formula	space group	measured	method	result
BHoRh3	Pm-3m	-	r²SCAN	rate of change of the top mode's frequency with pressure 6.0 cm-1/GPa; mode Grüneisen parameter γ(ω_max) 2.27; minimum mode Grüneisen parameter γ_min (ω ≥ 50 cm-1) 1.5; elastic bulk modulus 200 GPa
Mn3Ni	P63/mmc	-	r²SCAN	rate of change of the top mode's frequency with pressure 3.4 cm-1/GPa; mode Grüneisen parameter γ(ω_max) 1.30; minimum mode Grüneisen parameter γ_min (ω ≥ 50 cm-1) 1.0; elastic bulk modulus 112 GPa
α-MoSi2	I4/mmm	bulk modulus = 210 GPa	r²SCAN	rate of change of the top mode's frequency with pressure 2.7 cm-1/GPa; mode Grüneisen parameter γ(ω_max) 1.33; minimum mode Grüneisen parameter γ_min (ω ≥ 50 cm-1) 1.33; elastic bulk modulus 218 GPa
Au2CaGe2	I4/mmm	-	r²SCAN	rate of change of the top mode's frequency with pressure 7.6 cm-1/GPa; mode Grüneisen parameter γ(ω_max) 2.61; minimum mode Grüneisen parameter γ_min (ω ≥ 50 cm-1) 1.62; elastic bulk modulus 85 GPa
BaCuO2	Cmcm	BaCuO2 (Im-3m): bulk modulus = 114 GPa	r²SCAN	rate of change of the top mode's frequency with pressure 4.3 cm-1/GPa; mode Grüneisen parameter γ(ω_max) 0.62; minimum mode Grüneisen parameter γ_min (ω ≥ 50 cm-1) -2.0; elastic bulk modulus 84 GPa
BiCaO3	R3	-	r²SCAN	rate of change of the top mode's frequency with pressure 7.3 cm-1/GPa; mode Grüneisen parameter γ(ω_max) 1.17; minimum mode Grüneisen parameter γ_min (ω ≥ 50 cm-1) 0.45; elastic bulk modulus 95 GPa
melilite-type MnO7Si2Sr2	-	-	r2SCAN+U	rate of change of the top mode's frequency with pressure 8.3 cm-1/GPa; mode Grüneisen parameter γ(ω_max) 0.74; minimum mode Grüneisen parameter γ_min (ω ≥ 50 cm-1) 0.2; elastic bulk modulus 91 GPa
BaSiF6	R-3m	-	r²SCAN	rate of change of the top mode's frequency with pressure 4.7 cm-1/GPa; mode Grüneisen parameter γ(ω_max) 0.41; minimum mode Grüneisen parameter γ_min (ω ≥ 50 cm-1) 0.15; elastic bulk modulus 62 GPa
beta-Mg2P2O7	C2/m	-	r²SCAN	rate of change of the top mode's frequency with pressure 7.2 cm-1/GPa; mode Grüneisen parameter γ(ω_max) 0.81; minimum mode Grüneisen parameter γ_min (ω ≥ 50 cm-1) -2.1; elastic bulk modulus 128 GPa
Heusler Co2MnSi	Fm-3m	-	r²SCAN	rate of change of the top mode's frequency with pressure 2.9 cm-1/GPa; mode Grüneisen parameter γ(ω_max) 2.08; minimum mode Grüneisen parameter γ_min (ω ≥ 50 cm-1) 1.79; elastic bulk modulus 237 GPa
pyrite-type As2Pd	-	-	r²SCAN	rate of change of the top mode's frequency with pressure 2.7 cm-1/GPa; mode Grüneisen parameter γ(ω_max) 1.23; minimum mode Grüneisen parameter γ_min (ω ≥ 50 cm-1) 0.8; elastic bulk modulus 122 GPa
CMgN2	R-3m	-	r²SCAN	rate of change of the top mode's frequency with pressure 7.8 cm-1/GPa; mode Grüneisen parameter γ(ω_max) 0.35; minimum mode Grüneisen parameter γ_min (ω ≥ 50 cm-1) -0.03; elastic bulk modulus 96 GPa
Cr3B4	Immm	-	r²SCAN	rate of change of the top mode's frequency with pressure 5.0 cm-1/GPa; mode Grüneisen parameter γ(ω_max) 1.15; elastic bulk modulus 213 GPa
B6Ni21Zr2	Fm-3m	-	r²SCAN	rate of change of the top mode's frequency with pressure 4.1 cm-1/GPa; mode Grüneisen parameter γ(ω_max) 1.77; minimum mode Grüneisen parameter γ_min (ω ≥ 50 cm-1) 1.24; elastic bulk modulus 241 GPa
AlInN2	Pna21	-	r²SCAN	rate of change of the top mode's frequency with pressure 5.5 cm-1/GPa; mode Grüneisen parameter γ(ω_max) 1.31; minimum mode Grüneisen parameter γ_min (ω ≥ 50 cm-1) -0.4; elastic bulk modulus 174 GPa
monoclinic Cr3Se4	-	-	r²SCAN	rate of change of the top mode's frequency with pressure 4.0 cm-1/GPa; mode Grüneisen parameter γ(ω_max) 0.99; minimum mode Grüneisen parameter γ_min (ω ≥ 50 cm-1) 0.1; elastic bulk modulus 70 GPa
O24P6Ta3Te	R3	-	r²SCAN	rate of change of the top mode's frequency with pressure 3.3 cm-1/GPa; mode Grüneisen parameter γ(ω_max) 0.14; minimum mode Grüneisen parameter γ_min (ω ≥ 50 cm-1) -0.6; elastic bulk modulus 50 GPa
ScIr3B4	P63/m	-	r²SCAN	rate of change of the top mode's frequency with pressure 5.2 cm-1/GPa; mode Grüneisen parameter γ(ω_max) 1.40; minimum mode Grüneisen parameter γ_min (ω ≥ 50 cm-1) 1.1; elastic bulk modulus 274 GPa
Al3Ge2NiY3	P-62m	-	r²SCAN	rate of change of the top mode's frequency with pressure 5.1 cm-1/GPa; mode Grüneisen parameter γ(ω_max) 1.39; minimum mode Grüneisen parameter γ_min (ω ≥ 50 cm-1) 1.39; elastic bulk modulus 92 GPa
Au2Si2Y	I4/mmm	-	r²SCAN	rate of change of the top mode's frequency with pressure 7.1 cm-1/GPa; mode Grüneisen parameter γ(ω_max) 1.86; minimum mode Grüneisen parameter γ_min (ω ≥ 50 cm-1) 1.67; elastic bulk modulus 126 GPa
AgBaSb	P63/mmc	-	r2SCAN+rVV10	rate of change of the top mode's frequency with pressure 5.9 cm-1/GPa; mode Grüneisen parameter γ(ω_max) 1.70; minimum mode Grüneisen parameter γ_min (ω ≥ 50 cm-1) -0.8; elastic bulk modulus 44 GPa
aeschynite-type CaO6Ta2	-	-	r²SCAN	rate of change of the top mode's frequency with pressure 3.2 cm-1/GPa; mode Grüneisen parameter γ(ω_max) 0.50; minimum mode Grüneisen parameter γ_min (ω ≥ 50 cm-1) 0.21; elastic bulk modulus 140 GPa
AuSn	Pnma	-	r²SCAN	rate of change of the top mode's frequency with pressure 4.2 cm-1/GPa; mode Grüneisen parameter γ(ω_max) 2.30; minimum mode Grüneisen parameter γ_min (ω ≥ 50 cm-1) 1.2; elastic bulk modulus 78 GPa
Bi2O2Sr2Te3	C2/m	-	r2SCAN+rVV10	rate of change of the top mode's frequency with pressure 3.6 cm-1/GPa; mode Grüneisen parameter γ(ω_max) 0.26; minimum mode Grüneisen parameter γ_min (ω ≥ 50 cm-1) 0.26; elastic bulk modulus 36 GPa
LiPrSn	P63mc	-	r²SCAN	rate of change of the top mode's frequency with pressure 8.8 cm-1/GPa; mode Grüneisen parameter γ(ω_max) 1.12; minimum mode Grüneisen parameter γ_min (ω ≥ 50 cm-1) 0.5; elastic bulk modulus 51 GPa
YZn5	P6/mmm	-	r²SCAN	rate of change of the top mode's frequency with pressure 5.0 cm-1/GPa; mode Grüneisen parameter γ(ω_max) 1.85; minimum mode Grüneisen parameter γ_min (ω ≥ 50 cm-1) 1.1; elastic bulk modulus 91 GPa
GaAl3P4	P-43m	-	r²SCAN	rate of change of the top mode's frequency with pressure 6.0 cm-1/GPa; mode Grüneisen parameter γ(ω_max) 1.23; minimum mode Grüneisen parameter γ_min (ω ≥ 50 cm-1) -1.1; elastic bulk modulus 90 GPa
NdPt4In	F-43m	-	r²SCAN	rate of change of the top mode's frequency with pressure 3.3 cm-1/GPa; mode Grüneisen parameter γ(ω_max) 2.46; minimum mode Grüneisen parameter γ_min (ω ≥ 50 cm-1) 2.3; elastic bulk modulus 171 GPa
CaF2	Fm-3m	bulk modulus = 86 GPa (from single-crystal elastic constants)	r²SCAN	rate of change of the top mode's frequency with pressure 5.8 cm-1/GPa; mode Grüneisen parameter γ(ω_max) 1.57; minimum mode Grüneisen parameter γ_min (ω ≥ 50 cm-1) 1.57; elastic bulk modulus 90 GPa
NiFe2(PO4)2	P21/c	-	r2SCAN+U	rate of change of the top mode's frequency with pressure 4.1 cm-1/GPa; mode Grüneisen parameter γ(ω_max) 0.35; minimum mode Grüneisen parameter γ_min (ω ≥ 50 cm-1) 0.1; elastic bulk modulus 97 GPa
AlBBaF2O3	P-62c	-	r²SCAN	rate of change of the top mode's frequency with pressure 5.0 cm-1/GPa; mode Grüneisen parameter γ(ω_max) 0.29; minimum mode Grüneisen parameter γ_min (ω ≥ 50 cm-1) -0.19; elastic bulk modulus 75 GPa
CrRh2Te4	C2/m	-	r²SCAN	rate of change of the top mode's frequency with pressure 8.0 cm-1/GPa; mode Grüneisen parameter γ(ω_max) 2.31; minimum mode Grüneisen parameter γ_min (ω ≥ 50 cm-1) -0.1; elastic bulk modulus 60 GPa